[HSE06 on r²SCAN geometries] gallium antimonide (GaSb) (F-43m), γ-line for a rigid shift of 1/2[1-10] on the (111) plane, shuffle set, n = 2×10²⁰ cm⁻³ (remark: not checked against measurements; the cell has little or no gap): unstable stacking-fault energy, also relaxed sideways = 956 mJ/m²
[r²SCAN-D4/SMD//B3LYP-D4] the aqueous cleavage of the Si-Ge bond of SiH2(GeH3)-GeH3 (a cluster model of SiGe) by HO2⁻ (keeping its O-O bond), 3 further explicit waters, etchant at 1 mol/L, associative path (remark: this method missed its lab check; no saddle was found, so a constrained structure stands in for it): relative free energy of TS2 at 25 °C (Si-Ge cleavage, separated reactants taken as zero) = 44.1 kJ/mol
[harmonic transition-state theory on rev-vdW-DF2] dissociation of adsorbed MoO2Cl2 into adsorbed MoO2Cl and Cl on O-precovered Mo(110) (10.7 O atoms per nm²), 1.12 nm² surface supercell (remark: this method missed its lab check on clean surfaces' barriers; the layer has a lower arrangement that the search missed; the barrier may be far too high, as the path may not begin at the reactant's lowest pose; the layer rearranges into a higher form than its reference, and a lower one may exist; no saddle was found on the path; may be too fast, as any rise to the separated fragments isn't counted): log10 of the probability of reaction per impinging gas molecule at 300 °C, provided the layer does not block it = 0.0
[PBEsol (partly with r²SCAN force constants) + T-matrix and Boltzmann transport] carbon (C) (Fd-3m), I substitutional, net charge +1 per defect, number density 1 x 10^20/cm^3, scattering by free charge carriers excluded (remark: the same calculation in r2SCAN missed its lab check on dopants that give free carriers; from a small supercell, whose images affect the defect strongly; the force constants are rough): defect contribution to the mean phonon scattering rate at 4 THz = 25 ns⁻¹, defect contribution to the mean phonon scattering rate at 6 THz = 890 ns⁻¹, defect contribution to the mean phonon scattering rate at 8 THz = 120 ns⁻¹, defect contribution to the mean phonon scattering rate at 12 THz = 110 ns⁻¹, defect contribution to the mean phonon scattering rate at 16 THz = 150 ns⁻¹, defect contribution to the mean phonon scattering rate at 24 THz = 170 ns⁻¹
[r2SCAN] filled skutterudite SrRu4Sb12, at the r2SCAN equilibrium geometry: ballistic conductance per unit area across the (001) plane = 0.135 ×10¹⁵ S/m², ballistic conductance per unit area across the (110) plane = 0.140 ×10¹⁵ S/m², ballistic conductance per unit area across the (111) plane = 0.143 ×10¹⁵ S/m²
[RPBE-D3//r²SCAN+rVV10] EtSH adsorbed on fluorinated bixbyite Y2O3(111), with 3.1 bridging F per nm², coverage 0.52 per nm², reacted: split into C2H5S (on Y) and H (on O), 1 S-H bond opened (remark: not checked against measurements; other products may be lower): reactive adsorption energy from the gas (negative if exothermic) = -1.61 eV
[r2SCAN] tantalum nitride (TaN) (Fm-3m), under uniaxial tension along [111], all other stress components relaxed (remark: in r2SCAN the structure is unstable, or nearly so, even before it's strained): strain energy at 1% tensile strain = 0.4 meV atom⁻¹, strain energy at 2.5% tensile strain = 2.5 meV atom⁻¹, strain energy at 5% tensile strain = 10.1 meV atom⁻¹, strain energy at 7.5% tensile strain = 23.1 meV atom⁻¹, strain energy at 10% tensile strain = 39.9 meV atom⁻¹, strain energy at 12.5% tensile strain = 59.2 meV atom⁻¹
[rev-vdW-DF2] In_Pt in Pt(111) (site depth 4.6 Å): signed vertical distance of In above the clean slab's top atoms = -4.53 angstrom, deviation of the indium atom from the regular lattice position = 0.04 angstrom, closest indium–platinum contact distance = 2.80 angstrom, net Bader charge of In = 1.04 e, Δr_max (host atoms) = 0.08 angstrom
[a mean-field microkinetic model on optB88-vdW//rev-vdW-DF2 (worse than guessing on published processes)] thermal ALD of NiSi2 on Si-terminated NiSi2(111) from Ni(dmap)2, then SiHCl3, then H2, doses: 10 Pa for 2 s then 100 Pa for 10 s then 100 Pa for 10 s, with 5 s purges, dmap: 1-dimethylamino-2-propoxide (remark: this model missed its lab check; growth from the precursor alone may be false; the model has no sink for the precursor's carbon, so any that stays limits growth; some by-products' volatility is assumed; saturation is unsure, as dense layers rebuild the surface; no growth of NiSi2, with solid SiO2 favoured; that may be false, as this functional puts deposition too far uphill; not yet steady): net areal density of Ni atoms added per cycle at 200 °C = 0.020 atoms/nm², net areal density of Si atoms added per cycle at 200 °C = 0.00 atoms/nm²
[ωB97M-V/SMD//B3LYP-D4] the aqueous cleavage of the Si-Cl bond of Si(OSiH3)(OH)2-Cl (a cluster model of SiO2 with leftover Cl) by HF, 3 further explicit waters, etchant at 1 mol/L, associative path (remark: this method missed its lab check): Gibbs energy change ΔG for forming the prereaction complex from the separated reactants at 25 °C = 21.5 kJ/mol, G(TS1) − ΣG(isolated reactants) at 25 °C (Si–F bond formation and 2 H transfers) = 43.1 kJ/mol, ΔG of the adduct intermediate with respect to the separate reactants at 25 °C = 15.9 kJ/mol, relative free energy of TS2 at 25 °C (Si-Cl cleavage, separated reactants taken as zero) = 16.5 kJ/mol, Gibbs free energy change from the separated reactants to the product complex at 25 °C = -29.6 kJ/mol
[dielectric-dependent range-separated hybrid r²SCAN] pair of adjacent S vacancies in the same atomic plane of a freestanding 2H-MoS2 monolayer (remark: such values missed their lab check): (+1/0) charge transition level above the VBM = 0.19 eV, donor ionization energy (+1/0) = 2.56 eV, ε(+1/0) vs. vacuum = -6.46 eV, acceptor ionization energy (0/-1) = 1.94 eV, (0/-1) charge transition level below the CBM = 0.82 eV, ε(0/-1) vs. vacuum = -4.72 eV
[DD-RSH-CAM] zinc blende GeSi, Er-for-Ge substitution (remark: not converged with the cell's size; a charge may not be stable; this method missed its lab check on levels): full width at half maximum of the emission band at room temperature for electron capture at charge 0 = 0.28 eV
[r²SCAN-D4/SMD//B3LYP-D4] aqueous-phase Ge–F bond cleavage in [GeF4-F]⁻ by H2O with assistance from HF, explicit solvation by 3 further H2O, 1 mol dm⁻³ etchant, associative mechanism as an alternative to the lowest route found (remark: this method missed its lab check): Gibbs energy of activation at 25 °C taken as the largest increase from the reactants or any preceding minimum = 77.4 kJ/mol
[HSE06] oxygen vacancy in 1:3:2 amorphous In-Ga-Zn oxide (In:Ga:Zn cation ratio), N = 168 atoms, sample 3, EF − E_CBM = 0, with respect to ½O2 (remark: a learned potential made the glass; not checked against measurements): defect formation energy at the lowest-energy site, q = +2 = 2.97 eV, defect formation energy at the lowest-energy site, q = 0 = 2.35 eV
[LDA] Sc-substituted wurtzite AlN (27.1% cation-site substitution), (0001) film with εxx = εyy = -1% in the film plane, one Al35Sc13N48 SQS supercell, all dipoles reversed together via the layered hexagonal structure (remark: not checked against measurements): activation barrier for ferroelectric switching = 301.5 meV per formula unit, energy of the switched state referenced to the as-built state, dopants staying on the same sites = 2.7 meV per formula unit
[DD-RSH-CAM] silicon-I, B interstitial defect: dNN(B–Si) at q = -1 = 1.94 angstrom
[B3LYP-D4/C-PCM with 12 explicit outer waters] aqueous [ReO3F(OH)]⁻, trigonal bipyramidal, singlet: Re–F bond length (avg.) = 2.121 angstrom, mean Re–O(oxido) bond length = 1.725 angstrom, mean Re–OH bond distance = 1.894 angstrom, number of hydrogen bonds donated to outer-sphere water molecules = 1, hydrogen-bond number NHB (donor: outer waters, acceptor: solute) = 5
[CCSD(T)//ωB97X-D3(BJ)] protonolysis reaction SiHCl3(g) + (CH3)2NNH2(g) → SiCl3NHN(CH3)2(g) + H2(g): ΔH_rxn at 298 K = -67.9 kJ/mol
[PBEsol + Boltzmann transport with a constant relaxation time] MoCoB (Pnma), r2SCAN structure, axes b < a < c (remark: the same calculation in r2SCAN missed its lab check on Hall coefficients for a constant mean free path): ordinary Hall coefficient for B ∥ a and ωcτ ≪ 1 at 295 K (RH < 0 for electrons) = 9.32 ×10⁻¹⁰ m³/C, weak-field ordinary Hall coefficient at 295 K with the magnetic field along the b axis = 15.4 ×10⁻¹⁰ m³/C, ordinary weak-field Hall coefficient at 295 K with the field along the c axis (negative for electron-like carriers) = -5.58 ×10⁻¹⁰ m³/C, orientationally averaged weak-field ordinary Hall coefficient at 295 K = 6.39 ×10⁻¹⁰ m³/C
[PBEsol on r²SCAN geometries] nickel monosilicide (NiSi) (Pnma), Al-for-Si substitution, chemical-potential range limited by precipitation of the pure elements or by vacancies forming spontaneously, without other compounds as competing phases (remark: not checked against measurements): defect formation energy of dissolved Al, Ni-rich chemical potentials, bulk Al reference = -1.15 eV, defect formation energy of dissolved Al, Si-rich chemical potentials, bulk Al reference = 0.04 eV
[r²SCAN+rVV10] V,N-codoped monoclinic ZrO2 (P21/c) with V on 12.5% of cation sites and N on 6.25% of anion sites, stress-free, Zr28V4O60N4 SQS supercell, one configuration: CN_eff(V) = 4.0, mean V bond length = 1.809 angstrom, CN_eff(Zr) = 6.5, mean Zr bond length = 2.133 angstrom, CN_eff(O) = 3.2, mean O bond length = 2.106 angstrom
[HSE06 on r²SCAN geometries] amorphous In-Ga-Zn-O (In:Ga:Zn = 4:1:1), In atom (bonded to 5 O; to 6 O without the defect; 3.97 Å from the defect) (the lower in coupling of 2 such) at an O vacancy (charge +2; the missing O was bonded to 2 In and 2 Ga; nearest metals Ga at 2.2 Å, In at 2.3 Å, In at 2.5 Å, Ga at 2.8 Å and Zn at 3.3 Å) (remark: such values missed their lab check, which had only other elements; a learned potential made the glass; includes a lasting rearrangement of the glass): C_Q (e²qQ/h) of ¹¹⁵In = -254 MHz
[LAK] Zr5Pb3 (P6_3/mcm), at the r2SCAN equilibrium geometry: ⟨vF⟩ = 3.46 ×10⁵ m/s
[r2SCAN] oxygen vacancy in 5:1:3 amorphous In-Ga-Zn oxide (In:Ga:Zn cation ratio), average over sites (remark: a learned potential made the glass; not checked against measurements): lowest one-hop vacancy diffusion barrier, q = +2 = 0.64 eV
[optB88-vdW//r²SCAN+rVV10] a-Si3N4 with an areal density of 4.3 per nm² for NH2 and 4.3 per nm² for NH, reaction Ru(tmm)(CO)3 → Ru(tmm)(CO)2* + CO (Ru(tmm)(CO)3 = tricarbonyl(trimethylenemethane)ruthenium) at a full inhibitor layer of dichlorodimethylsilane (bound by SiMe2Cl2 + H* → SiC2H6Cl* + HCl; 2.6 per nm²), less one molecule per cell,, 1.16 nm² surface unit cell (remark: not checked against measurements; an unconfirmed saddle; its edge-sharing tetrahedra may be unusually reactive; one patch of a glass that a learned potential made; the slab has a lower form): apparent barrier (transition state vs. separated reactants) = 1.01 eV, activation energy from the adsorbed state = 1.81 eV, ETS(inhibited) − ETS(uninhibited), each at its best site = 0.30 eV
[r²SCAN+rVV10] short-circuited Cr(111)/Hf0.5Zr0.5O2(111)/Cr(111) capacitor with the film in the ferroelectric Pca2_1 phase, 6 cation layers thick, ordered alloy, bcc Cr strained to match the film, abrupt interfaces, single domain, polarization referenced to cubic fluorite (remark: not checked against measurements): second in-plane principal strain ε2 of the electrode lattice-matched to the film (tension positive) = 3.3 %, principal strain ε_max of the electrode constrained to the film lattice (negative if compressive) = 6.0 %
[ωB97M-V//r²SCAN+rVV10] amorphous Al2O3 with 7.2×10¹⁴ OH/cm², reaction O-H* + SiMe2Cl2 → O-SiMe2Cl* + HCl (SiMe2Cl2 = dichlorodimethylsilane), 1.11 nm² surface unit cell (remark: not checked against measurements; one patch of a glass that a learned potential made; the slab has a lower form): reaction energy from the separated reactants to the separated products = -0.62 eV
[rev-vdW-DF2] CH3F adsorbed on the (110) facet of tetragonal-phase MoSi2 terminated by molybdenum and silicon: adsorption zero-point energy difference, adsorbed minus free state = 0.03 eV, Bader charge on the adsorbate (net) = -0.03 e, Δφ on adsorption at 1.25 nm² per adsorbate = -0.55 eV, wavenumber of the stiffest harmonic adsorbate mode = 3067 cm⁻¹
[ωB97X-D3(BJ)] the transition state of the gas-phase ligand exchange NbCl5 + Si2H6 → NbHCl4 + SiH3SiH2Cl, singlet path: imaginary frequency magnitude = 153 cm⁻¹, r_Nb–Si (extra reactant–reactant bond) = 3.19 angstrom, Mayer bond index of the additional Nb–Si bond joining the two reactants = 0.22, Hirshfeld charge of the first reactant fragment = 0.03 e
[r²SCAN+rVV10] H-covered Ge(001)-2×1, strained by +1.5% in its plane, reaction H* + H* → H2(g) (recombinative desorption) at neighbouring atoms of two dimers in one row (Ge-H and Ge-H), 2.64 nm² cell (remark: this method missed its lab check on barriers): activation energy Ea = 1.69 eV, reverse reaction barrier relative to the adsorbed product state = 0.11 eV
[CCSD(T)//ωB97X-D3(BJ)] electron-impact cracking of IrFCl3 gas to IrCl3⁺ + F + 2e⁻ (remark: not checked against measurements; a ground state's spin is unsure): thermochemical reaction threshold ΔE(0 K) = 12.53 eV
[B2GP-PLYP-D3(BJ)//ωB97X-D3(BJ)] dissociative attachment process e + CFI3 → F⁻ + CI3 in the gas phase (remark: not checked against measurements): thermochemical reaction threshold ΔE(0 K) = 0.77 eV